DFT results

TiWAl6 in P4/mmm, tetragonal
functional: r²SCAN
E_form: -0.32 eV atom⁻¹

Li2Fe2PAs in P4mm, +3% biaxial strain in the (110) plane
functional: GGA-PBE
density of electronic states g(E) within roughly 0.2 eV on either side of the Fermi level: 0.567 states/eV per atom

VSe2 (vanadium diselenide), atomically thin sheet, isotropic in-plane strain of +1%
functional: GGA-PBEsol
remark: not the ground state
average distance from each atom to its closest neighbor: 2.469 Å
thickness t measured between outermost atomic centres: 3.143 Å
shortest V–neighbor distance in the first coordination shell: 2.469 Å
longest V–X distance (X = first-shell neighbor): 2.469 Å

Mo2S2SeTe in P3m1
functional: r²SCAN
calculated min. direct gap: 0.570 eV